Task: estimate the r²SCAN result for Zn2MnAl3S8 (R-3m).
Answer: Zn-site Vzz -0.37 ×10²¹ V/m², electric field gradient asymmetry η at the zinc nucleus 0.00, magnitude of CQ(Zn) 1.08 MHz, Zn NQR frequency ν_NQR (highest line) 0.325 MHz, Mn-site Vzz -0.07 ×10²¹ V/m² and electric field gradient asymmetry η at the manganese nucleus 0.00

Task: estimate the r²SCAN result for Ga2Ni4Sr (No. 140).
Answer: Sr-site Vzz 11.8 ×10²¹ V/m², electric field gradient asymmetry η at the strontium nucleus 0.00, magnitude of CQ(Sr) 86.8 MHz, Sr NQR frequency ν_NQR (highest line) 14.5 MHz, Ni-site Vzz -2.38 ×10²¹ V/m² and electric field gradient asymmetry η at the nickel nucleus 0.37